Simulation summary

r2SCAN gives the alpha-LiAlO2(10-17) surface (R-3m) a surface energy of 1.25 J/m2.

r2SCAN+rVV10 predicts that the KCdZn2(BO3)2F(0001) surface (P-31c) has a surface energy of 0.51 J/m2.

r2SCAN predicts that the RuIr2(101) surface (Immm) has a surface energy of 2.63 J/m2.

r2SCAN gives the rock salt SnAs(110) surface a surface energy of 0.51 J/m2.

r2SCAN gives the Pb2In3Cl7(010) surface (Cmc2_1) (remark: perhaps lowered by a distortion) a surface energy of 0.12 J/m2.

r2SCAN gives the MnFe4(111) surface (Fmmm) a surface energy of 2.33 J/m2.

r2SCAN gives the CaGe3Se4(10-11) surface (R3m) (remark: may be polar) a surface energy of 0.32 J/m2.

r2SCAN gives the (001) surface of ScP5O14 (Pnma) a surface energy of 0.33 J/m2.

r2SCAN predicts that the YInO3(111) surface (I2_12_12_1) has a surface energy of 1.01 J/m2.

r2SCAN+rVV10 predicts that the double perovskite Ca3WO6(10-2) surface (remark: perhaps lowered by a distortion) has a surface energy of 1.31 J/m2.

r2SCAN predicts that the WB4(10-10) surface (P6_3/mmc) has a surface energy of 2.97 J/m2.

r2SCAN predicts that the CsPO2F2(001) surface (Pnma) has a surface energy of 0.12 J/m2.

r2SCAN gives the PbBPO5(11-21) surface (P3_121) a surface energy of 0.61 J/m2.

r2SCAN predicts that the Hf3Ti2Al3(21-30) surface (P6_3/mcm) has a surface energy of 2.14 J/m2.

r2SCAN+rVV10 gives the (11-20) surface of wurtzite CdS (P63mc) a surface energy of 0.55 J/m2.

r2SCAN predicts that the Sr2Ag5Cd5(021) surface (Cmmm) has a surface energy of 0.77 J/m2.

r2SCAN+rVV10 gives the HCl phase III(100) surface a surface energy of 0.09 J/m2.

r2SCAN predicts that the Sc6SbSe4(001) surface (Cmcm) has a surface energy of 0.80 J/m2.

PBEsol gives the (10-10) surface of NbVInC (P63mc) a surface energy of 2.03 J/m2.

r2SCAN gives the NiMnFeS4(101) surface (Imma) a surface energy of 0.77 J/m2.

r2SCAN gives the spinel HgIn2S4(110) surface (remark: may be polar) a surface energy of 0.49 J/m2.

r2SCAN gives the Ba2(CN2)Cl2(11-1) surface (C2/m) a surface energy of 0.30 J/m2.

r2SCAN+rVV10 predicts that the CdSiBi2(213) surface (I-42d) has a surface energy of 0.49 J/m2.

r2SCAN gives the TiV6Ge(210) surface (Pm-3) a surface energy of 2.48 J/m2.

r2SCAN+rVV10 gives the orthorhombic inverse perovskite Sr3SiO(110) surface a surface energy of 0.95 J/m2.

r2SCAN predicts that the Al2TeS2(110) surface (Cc) (remark: may be polar) has a surface energy of 0.31 J/m2.

r2SCAN+rVV10 gives the (2-1-11) surface of Pt7Au2 (P-31m) a surface energy of 1.87 J/m2.

r2SCAN gives the (21-34) surface of Ho3VO6 (R-3) a surface energy of 1.37 J/m2.

r2SCAN gives the BiMgO3(0001) surface (R3) a surface energy of 0.58 J/m2.

r2SCAN gives the CaAuSn(011) surface (Imm2) a surface energy of 0.69 J/m2.

r2SCAN gives the Ca3Ir4Ge4(110) surface (I-43m) a surface energy of 1.32 J/m2.

r2SCAN gives the Y7Rh3(10-11) surface (P6_3mc) a surface energy of 1.13 J/m2.